Calculated properties

Q: What does r²SCAN give for In substituting for Pb (5-fold site) in Pb2SO5 (space group C2/m) (25% In)?
A: The net spin magnetization integrated over the cell is 1 μB and the largest local magnetic moment (spin contribution) is 0.445 μB.

Task: estimate the LDA result for the Au_{Hg} defect (site 4 of 4) in rhombohedral ordered Hg₀.₈Zn₀.₂Se (space group R3m) (8.33% Au) (remark: doubtful).
Answer: net spin magnetization integrated over the cell 0.018 μB and largest local magnetic moment (spin contribution) 0.003 μB

Task: estimate the PBE result for a neutral In vacancy in In2PAs (space group P-4m2) (32-atom cell) (remark: doubtful: the moment doesn't fit the electron count, so bands are partly filled on this k-mesh).
Answer: net spin magnetization integrated over the cell 1.889 μB and largest local magnetic moment (spin contribution) 0.160 μB

Task: estimate the LDA result for the Va_{Mo}× defect (next to 3 S and 3 Se) in trigonal ordered MoSSe₀.₅Te₀.₅ (space group P3m1) (24-atom cell).
Answer: net spin magnetization integrated over the cell 0.002 μB and largest local magnetic moment (spin contribution) 0.000 μB